Simulation summary

At the r2SCAN+rVV10 shifted to the HSE06 gap level, C8H10O3 [P2_1, monoclinic] shows a Abbe number of 15.

According to r2SCAN+rVV10 shifted to the HSE06 gap, C10H5F3N4S [P-1, triclinic] has a Abbe number of 9.6.

At the r2SCAN+rVV10 shifted to the HSE06 gap level, C16H20S2Si2 [P2_1/c, monoclinic] shows a Abbe number of 5.5.

At the r2SCAN+rVV10 shifted to the HSE06 gap level, C24H26N2O2Si2 [P-1] shows a Abbe number of 8.1.

According to r2SCAN+rVV10 shifted to the HSE06 gap, C22H24N2NiO8 [P-1, triclinic] has a Abbe number of 11.

At the r2SCAN+rVV10 shifted to the HSE06 gap level, C4H4N8 [P2_1/c, monoclinic] shows a Abbe number of 12.

According to r2SCAN shifted to the HSE06 gap, Cu2SrO3 [Cmmm, orthorhombic] has a Abbe number of 8.2.

At the r2SCAN+rVV10 shifted to the HSE06 gap level, C14H16O3 [P2_1/m, monoclinic] shows a Abbe number of 6.1.

According to r2SCAN+rVV10 shifted to the HSE06 gap, C13H14N4O5 [P-1, triclinic] has a Abbe number of 6.3.

At the r2SCAN+rVV10 shifted to the HSE06 gap level, C9H8BrNO2 [P-1, triclinic] shows a Abbe number of 4.7.

According to r2SCAN+rVV10 shifted to the HSE06 gap, C14H13N3O4S2 [P-1] has a Abbe number of 6.9.

At the r2SCAN+rVV10 shifted to the HSE06 gap level, C16H15N3O3S [P-1, triclinic] shows a Abbe number of 5.9.